First-principles data

The neutral Ti_Nb defect in tetragonal NbTi4HfN6 (P4mm, no. 99) (periodic cell with 48 atoms) was studied in r2SCAN+SOC, where its density of states within about 0.4 eV of the Fermi level equals 0.409 states/eV per atom.

Within GGA-PBEsol, the (001) surface of HfNi2Te3 (C2/m) (14.2 Å film) is found to have a density of states within about 0.2 eV of the Fermi level of 0.860 states/eV per atom.